DFT results

Crystal	Symmetry	System	Method	Result
HfZrPtP	P21/m	-	PW91	density of states N(E) averaged over approximately E<sub>F</sub> ± 0.2 eV 0.484 states/eV per atom
ZrHfN<sub>2</sub>	P4/mmm	-	PBE	density of states N(E) averaged over approximately E<sub>F</sub> ± 0.2 eV 0.303 states/eV per atom; average v<sub>F</sub> 10.42 10⁵ m/s
ZrSiGe	F222	on the lattice of TiSiGe	LDA	density of states N(E) averaged over approximately E<sub>F</sub> ± 0.2 eV 0.312 states/eV per atom
ZrAl2Sn	Pmm2	+2% uniaxial strain along [100], other dimensions held	PBE	density of states N(E) averaged over approximately E<sub>F</sub> ± 0.2 eV 0.438 states/eV per atom; E<sub>strain</sub> 3.771 meV/atom; stress along the uniaxial loading direction (positive for tension) 2.817 GPa